With transition-state theory on rev-vdW-DF2, we obtain for a single W adatom on monolayer h-BN under 3% of biaxial tension (remark: the same calculation in r2SCAN+rVV10 missed its lab check on barriers; the saddle is unconfirmed; assumes that the spin changes freely along the path; functionals disagree on its spin; the prefactor is assumed, and may be tenfold off; only a scale, as the barrier is under 3 kT) a k_hop per path along the easiest direction (T = 250 °C) of 9.9e+11 s⁻¹ and a k_hop per path along the easiest direction (T = 400 °C) of 2.2e+12 s⁻¹.
Calculations on V_In near the Al2O3/In-terminated InP(001) interface (interface 1 (Al2O3 on the upper cation-terminated (001) face of InP), 0.2 Å into InP, bonded to 3 O + 2 P) with r2SCAN (remark: one site in one model; the defect moves or rebonds away from this site; includes a wider rearrangement of the stack; not converged with the cell's size; the same calculation in HSE06 missed its lab check) yield an E_t − E_v (+1/-3), InP of 0.97 eV.
Calculations on acetylacetone (enol) adsorbed on fluorinated α-Al2O3(1-102), with 8.2 terminal F and 8.2 bridging F per nm² (molecular adsorption, coverage 0.82 nm⁻²) with r2SCAN+rVV10 (remark: the surface is metastable, as it has a lower form; a bond of the surface opens) yield a Bader net charge on the adsorbed molecule or its fragments of 0.06 e and a vacuum energy level shift on adsorption of -2.88 eV.
Calculations on the etch step (*O)2SiF2 + HF(g) + HF(g) → (*O)SiF3 + *OH + HF(g) (HF breaking the Si-O back bond, with a second HF as the proton's relay; once the site has reacted with 2 HF) on bare α-quartz SiO2(0001), closed by siloxane bridges (1.44 nm² cell) with r2SCAN+rVV10 (remark: this method missed its lab check on barriers) yield an E(TS) − E(adsorbed reactants) of 0.79 eV, a transition-state energy relative to the separated reactants of -0.06 eV and a reverse barrier from the adsorbed products of 0.73 eV.
With RPBE, we obtain for O diffusion along the Σ7 (321)[-111] symmetric tilt grain boundary in bcc Mo (remark: the same calculation in r2SCAN missed its lab check) a substitutional oxygen energy relative to the most stable oxygen state there of 1.14 eV and an interstitial O energy relative to the most stable O site there of 0.00 eV.
With HSE06 on r2SCAN geometries, we obtain for an O atom (neighbours Ga at 1.91 Å (which has 4 O), Ga at 2.02 Å (5 O), Zn at 2.24 Å (4 O), In at 2.26 Å (6 O); 2.18 Å from the defect) at an O vacancy holding one H (charge +1; as H on metal; the missing O was bonded to 2 Ga and 2 Zn; nearest metals Zn at 1.7 Å, Ga at 1.9 Å, Ga at 2.3 Å, Zn at 2.4 Å and Ga at 3.4 Å) in amorphous 1:3:2 indium-gallium-zinc oxide (remark: such values missed their lab check; a learned potential made the glass) a nuclear quadrupole coupling constant C_Q of ¹⁷O of 5.09 MHz and an electric-field-gradient (EFG) asymmetry η of 0.62.
Calculations on H on P's site in Ga3AlP4 (space group P-43m) (an ordered alloy) with r2SCAN with HSE06 band edges (remark: such peaks were too low in GaN) yield a photoluminescence peak energy for radiative recombination of a conduction-band electron with the defect in charge state +2 of 0.74 eV.
Calculations on the surface reaction CH3CH2OH(ads) → CH2CH2OH(ads) + H(ads) on Rh(111) precovered with 1.9 ethylcyclopentadienyl groups per nm² (supercell area of 1.57 nm²) with rev-vdW-DF2 (remark: this method missed its lab check on clean surfaces' barriers; any barrier to entering the layer is left out) yield a transition-state energy referenced to the vapor-phase reactant of 0.17 eV.
With binary-encounter-Bethe (BEB) theory on G0W0 levels//ωB97X-D3(BJ), we obtain for gaseous BMe3(PH3) (name: trimethyl(phosphine)boron) (remark: not checked against measurements) an electron energy at which the ionization cross section peaks of 66 eV.
Calculations on the Sb(Y) defect in cubic Y2O3 (6-fold O-coordinated Y site, mean distance 2.28 Å, total magnetic moment 0 μB for q = -2 and 1 μB for q = -3) with r2SCAN (remark: it has rearranged away from the named sites; one charge is never the lowest (negative U); one vibration describes it poorly; one charge would lose its carrier to a band; from an extrapolated curve; such barriers missed their lab check, and real ones can be far lower) yield a nonradiative electron capture barrier in the Marcus approximation, charge state -2 before capture of 0.48 eV.
With r2SCAN, we obtain for MoP (space group #187) (WC structure, under uniaxial tensile stress along [0001]) (remark: not checked against measurements; approximate; only a few wavevectors were tested) a Cauchy stress at the first lattice instability (soft-phonon type) of 37.1 GPa and an engineering strain at which the crystal first becomes unstable in tension of 15.3 %.
With r2SCAN+rVV10//rev-vdW-DF2, we obtain for BHOC(CH3)(CHC(CH3)(O)) adsorbed on Ir(100) (remark: the same calculation in rev-vdW-DF2 missed its lab check) an E_form using BH3, H2O, CH4 and H2 gases as references of 1.50 eV.
With PBEsol on HSE06 geometries, we obtain for the Ca(Si) defect in 4H-SiC (polytype 4H, quasicubic (k) Si lattice site, defect charge -1, total spin 1/2, point group ≈ Cs) a total spin-up minus spin-down population of the C atoms of 0.87 electrons, a total spin-up minus spin-down population of the Ca atoms of 0.07 electrons and a total spin-up minus spin-down population of the Si atoms of 0.06 electrons.
Calculations on the Co(C) defect in C (space group #227) (charge -2, spin 3/2, about Td symmetry, nucleus: C with 4 C at 1.52 to 1.55 Å, 3.92 Å from the atom with the most spin, mean of 12 alike) with PBEsol on HSE06 geometries yield an A_iso(¹³C) of 10.7 MHz, an anisotropic ¹³C HFC A_aniso (A∥ = A_iso + 2A_aniso) of 0.87 MHz and a ∫(ρ↑ − ρ↓) dV over the atom's Voronoi cell of 0.021 electrons.
With harmonic transition-state theory on r2SCAN+rVV10//rev-vdW-DF2, we obtain for Ta(CH3O)4(NH2)* dissociation into Ta(CH3O)4* + NH2* on the nitrogen-terminated (10-11) surface of ε-TaN (remark: the same calculation in rev-vdW-DF2 missed its lab check on barriers; a bond is so stretched that an adsorbate may be little more than its pieces) a log10 k_fwd (s⁻¹) at 200 °C of 6.3, a log10 k_fwd (s⁻¹) at 300 °C of 7.5 and a log10 k_fwd (s⁻¹) at 400 °C of 8.4.
Calculations on Ag at the coincidence interface of Rh(111) with β-Si3N4(0001) (substituting for Rh 3.3 Å from the interface plane, one solute atom per 1.56 nm², matched at 25:3 surface cells, rotated by 30°, Si3N4 strained by 2% and 2%) with r2SCAN (remark: not checked against measurements; an idealized interface, with no sites tried inside the Si3N4) yield an E_seg relative to a substitutional site in bulk Rh (negative if bound) of -0.22 eV.
With r2SCAN + defect scattering theory, we obtain for an added Zr atom in Zr3Al (space group #221) (Al-site kick-out, with the displaced Al kept in the cell) (remark: not checked against measurements; a host atom left its site as it relaxed) a residual resistivity increase per at.% of defects, dilute limit of 63.3 μΩ cm per at.%.
With rev-vdW-DF2, we obtain for gaseous InC6H13O3 in the saturated vapor over solid In2(C4H7O3)2(Me)4 (C4H7O3 has SMILES COC(=O)C(C)[O-]) (molecular crystal, space group P21) (remark: this method missed its lab check on differences between like compounds; melting and decomposition are ignored; this method overstates metal-organics' vapor pressures, on average over tenfold; this functional's sublimation energies depend on the pseudopotentials) a vapor mole fraction y_i at P_sat = 1 Torr of 0.00044.
With HSE06 (relaxed in HSE06), we obtain for H interstitial in amorphous In-Si-O (In:Si = 5:1) (per-site values, averaged) (remark: a learned potential made the glass; not checked against measurements; some of its traps are shallow in r2SCAN, and may ionise in a larger cell) an energy difference at charge -1 (hydroxyl next to two trapped electrons minus hydride) of -0.75 eV.
With r2SCAN, we obtain for an O atom (bonded to 2 In and 1 Ga; 2.65 Å from the defect) at an O vacancy (charge +2; the missing O was bonded to 1 In, 2 Ga and 1 Zn; nearest metals In at 2.3 Å, Zn at 2.4 Å, Ga at 2.6 Å, Ga at 2.7 Å and Ga at 3.1 Å) in amorphous In-Ga-Zn oxide (In:Ga:Zn = 3:2:1) (remark: such values missed their lab check; a learned potential made the glass) a nuclear quadrupole coupling constant C_Q of ¹⁷O of 5.23 MHz and an electric-field-gradient (EFG) asymmetry η of 0.41.
With PBEsol on rescaled r2SCAN geometries, we obtain for one additional N atom incorporated in an amorphous Ta75Si25 matrix (single cell, highest saddle of the easiest percolating path, local environment Ta(1.96), Ta(1.97), Ta(2.05), Ta(2.08) Å, no ZPE) (remark: not checked against measurements; for H in metallic glasses such barriers are mostly above the measured ones; a learned potential made the glass) a permeability activation energy E_Φ per atom referenced to N2(g) of -0.84 eV and an activation energy for diffusion Q_d of 2.40 eV.
With r2SCAN+rVV10//rev-vdW-DF2, we obtain for the reaction Ru(Me-amd)* → Ru(CH3NC(CH3)NCH2)* + H* on Al/Ru-terminated RuAl(110) (Me-amd: N,N'-dimethylacetamidinate) (remark: this method puts whole depositions too far uphill; the slab's lower magnetic state isn't used) an energy of reaction with all species adsorbed separately of -0.60 eV.
Calculations on Al-doped tetragonal (P42/nmc) ZrO2 with Al on 12.5% of cation sites and compensating vacancies on 3.12% of O sites (lattice-matched to the polar phase's (001) plane under -2% biaxial strain, own minimum-energy orientation, cation disorder from a single Zr28Al4O62 SQS) with r2SCAN (remark: not checked against measurements; the tetragonal cell is distorted, and is tetragonal only on average) yield a smallest of the three pseudocubic lattice parameters of 4.936 Å, a median of the three pseudocubic lattice parameters of 5.162 Å and a pseudocubic long-axis length of 5.206 Å.
With CCSD(T)//ωB97X-D3(BJ), we obtain for the gas-phase ion-pair formation e⁻ + SbCl2(OSiMe3) → SbCl2⁻ + OSiMe3⁺ (rearranged) + e⁻ (remark: not checked against measurements; a ground state's spin is unsure) a thermochemical threshold E_th(0 K) of 8.12 eV.
Calculations on the Zr(Hf)–Ta(Hf) complex in o-HfO2 (space group #29) (charge 0, spin 1/2, about C1 symmetry, nucleus: Zr with 7 O at 2.04 to 2.28 Å, part of the defect, 3.77 Å from the atom with the most spin) with r2SCAN on HSE06 geometries (remark: the electron may be partly the host's own) yield a ∫(ρ↑ − ρ↓) dV over the atom's Voronoi cell of 0.032 electrons.
Calculations on the Au(Ga) defect in beta-Ga2O3 (1 × 10²⁰ charge-neutral defects per cm³ on octahedral gallium sites) with HSE06 (partly with r2SCAN force constants) + T-matrix and Boltzmann transport (remark: the same calculation in r2SCAN missed its lab check; the longest shear waves are probably too slow) yield a mean phonon-defect scattering rate τ⁻¹ at 1 THz from the force-constant perturbation V_K alone of 0.20 ns⁻¹.
Calculations on a Ge dangling bond (backed by three Ge) (charge -1; 0.6 Å into the Ge from the interface; nearest its centre are Ge at 0.0 Å, Ge at 2.5 Å and Ge at 2.5 Å) in a stack of GeO2 on Ge(001) with PBEsol on HSE06 geometries (remark: atoms' shifts narrowly missed their lab check; one small model of the interface) yield a defect-induced Ge 2p core-level binding-energy shift without final-state effects, for an individual atom 0.0 Å from the defect centre of -0.68 eV, a defect-induced initial-state Ge 2p binding-energy shift for one atom 2.5 Å from the defect center (lower-valued of 2 site types at that distance) of -0.45 eV, an initial-state ΔBE(Ge 2p) due to the defect (avg. of 2 atoms, higher ΔBE of 2 site types 2.5 Å from defect center) of -0.39 eV, a defect-induced initial-state O 1s binding-energy shift for one atom 3.2 Å from the defect center (lower-valued of 2 site types at that distance) of -0.36 eV, a defect-induced chemical shift of the oxygen 1s binding energy (initial state, one atom, higher-valued of 2 environments at 3.2 Å from the defect centre) of -0.21 eV and a defect-induced O 1s core-level binding-energy shift without final-state effects, for an individual atom 3.5 Å from the defect centre of -0.23 eV.
With RPBE//rev-vdW-DF2, we obtain for the reaction MoF5* + SiCl3* → MoF4* + SiCl3F* on the Si-terminated Mo5Si3(110) surface (remark: a much lower path may exist; further bonds break past the saddle) a reaction barrier referenced to the separately adsorbed reactants of 1.77 eV.
With r2SCAN+rVV10, we obtain for RuO4-adsorbed hydroxylated wurtzite ZnO(0001) slab with 5.6 bridging OH/nm² (molecular adsorption, coverage 0.92 nm⁻²) (remark: the gap nearly closes, so it's sensitive to the cell and method; the slab has an unscreened polarization field; a bond of the surface opens) a shortest bond from adsorbate O to surface Zn of 2.08 Å, a shortest H-bond distance r(H···O), surface-donated of 2.28 Å and a maximum adsorption-induced Ru–O bond length change of 0.067 Å.
Calculations on H at an interstitial site near the interface between the MoS2 monolayer and its amorphous Al2O3 overlayer (0.4 Å on the monolayer MoS2 side of interface 2, bonded to 1 oxygen at charge +1 but to 1 aluminum at charge -1) with HSE06+D3(BJ) (remark: one site in one model; one charge is only metastable; its depth differs with its charge; this method missed its lab check; includes rebonding) yield a vertical level for charge 0 → +1 above the VBM of monolayer MoS2 of 0.74 eV, a Franck-Condon shift in the final state of the 0 → +1 charge transition of 2.74 eV and a mass-weighted displacement ΔQ between charge states +1 and 0 of 7.5 amu^½ Å.
Calculations on an In atom (bonded to 4 O; 3.00 Å from the defect) at an O vacancy holding two H (charge +2; as one H on metal and a hydroxyl; the missing O was bonded to 2 In and 2 Zn; nearest metals Zn at 1.9 Å, In at 2.1 Å, Zn at 2.6 Å, In at 3.0 Å and In at 3.6 Å) in a-InZnO (In:Zn = 1:1) with LAK on r2SCAN geometries (remark: such values missed their lab check, which had only other elements; a learned potential made the glass) yield a C_Q(¹¹⁵In) of -324 MHz.
With HSE06 on r2SCAN geometries, we obtain for an O atom (bonded to 1 Ga and 2 Zn; 2.45 Å from the defect) at interstitial H (charge -1; as a hydroxyl; nearest metals Zn at 2.2 Å, Zn at 2.4 Å, Zn at 2.4 Å, Zn at 2.4 Å and Zn at 2.7 Å) in amorphous Ga-Zn oxide (Ga:Zn = 1:2) (remark: such values missed their lab check; a learned potential made the glass; metals trap two of the electrons, and in HSE06 such forms are almost never as stable as charge +1; includes a lasting rearrangement of the glass) a nuclear quadrupole coupling constant C_Q of ¹⁷O of 4.38 MHz.